{"compound": "bismuth ruthenium aluminum oxide (Bi2RuAlO6)", "space_group": "P4/mmm", "method": "DFT-LDA", "density of states within about 0.2 eV of the Fermi energy [states/eV per atom]": 0.362}
{"compound": "tantalum titanium silicide (TaTiSi2)", "space_group": "Pmmm", "method": "PET-OMat-S (machine-learned potential)", "Hill-averaged shear modulus G_H [GPa]": 69.03, "Hill Young's modulus E_H [GPa]": 180.3, "Poisson's ratio (Hill)": 0.306, "polycrystalline longitudinal sound velocity [km s⁻¹]": 5.654, "speed of sound (shear waves, polycrystal) [km s⁻¹]": 2.988, "Θ_D (elastic) [K]": 400.6}
{"compound": "D03 triiron aluminide", "system": "at 2.5 GPa", "method": "PET-OMat-S (machine-learned potential)", "remark": "without LO-TO splitting", "ω_max(Γ) [1/cm]": 363}
{"compound": "titanium(III) nitride", "space_group": "P63/mmc", "method": "DFT (PBE)", "remark": "without LO-TO splitting", "ω_max(Γ) [1/cm]": 692}
{"compound": "indium gallium telluride (In3GaTe4)", "space_group": "I422", "method": "MS2", "remark": "doubtful: it includes the strain energy of another functional's geometry", "formation enthalpy [eV/atom]": -0.22}
{"compound": "MoSTe", "space_group": "R3m", "method": "GW (G₀W₀@PBE)", "computed bandgap energy [eV]": 0.78}
{"compound": "indium gallium nitride (InGaN2)", "space_group": "R3m", "system": "ε_[0001] = +0.5%, uniaxial", "method": "GFN1-xTB (tight binding)", "strain energy per atom [meV atom⁻¹]": 0.141, "σ (uniaxial, tension positive) [GPa]": 0.605}
{"compound": "SnCdSi2O7", "space_group": "C2", "method": "DFT-LDA", "electron band mass [mₑ]": 0.36}
{"compound": "calcium lead niobium oxide (CaPbNb2O6)", "space_group": "P4/mmm", "method": "DFT (PBEsol)", "density [g/cm3]": 6.821, "mean NN distance [Å]": 2.157, "lattice constant a [Å]": 4.003, "c lattice constant [Å]": 8.040, "average of the 6 shortest interatomic distances from the Nb site [Å]": 2.005}
{"compound": "GST-124", "system": "two-dimensional (2D) nanosheet, uniaxial Δa/a_0 = +1%, with a the shortest lattice vector", "method": "HSE06@PBE", "E_vac − E_CBM [eV]": 4.05}
{"compound": "VWN2", "space_group": "Imm2", "system": "-3% uniaxial strain along [100], other dimensions held", "method": "r2SCAN+rVV10", "density of states within about 0.2 eV of the Fermi energy [states/eV per atom]": 0.475, "average Fermi velocity [10⁵ m/s]": 4.339}
{"compound": "ZrNb2N3", "space_group": "C2/m", "method": "DFT (PBEsol)", "density of states within about 0.4 eV of the Fermi energy [states/eV per atom]": 0.413}